compound	symmetry	method	computed band gap [eV]
rhombohedral CsKClI	#160	LDA	3.44